Calculated properties

| compound | system | method | (σxx + σyy)/2 with z along the plane normal, tensile positive [GPa] |
|---|---|---|---|
| wurtzite-type GaN with gadolinium substituted on 33.3% of the cation sites | (0001) film, -2% biaxial strain, one Ga32Gd16N48 SQS | r2SCAN+rVV10 | -4.6 |